DFT results

When rhombohedral IKO3 (R3c, rhombohedral) is calculated with r2SCAN meta-GGA, the strongest Raman line is 717 cm-1, the strongest Raman line percent of area is 38, the strongest Raman line efficiency is 1100 ×10⁻⁹ per cm per sr, the total Raman efficiency is 2900 ×10⁻⁹ per cm per sr and the mean electronic permittivity is 3.29.
We ran r2SCAN+rVV10 and r2SCAN on As2TeSe2 (R3m) and found that its strongest Raman line is 147 cm-1, its strongest Raman line percent of area is 61, its strongest Raman line efficiency is 1.2e+06 ×10⁻⁹ per cm per sr, its total Raman efficiency is 2e+06 ×10⁻⁹ per cm per sr and its mean electronic permittivity is 31.42.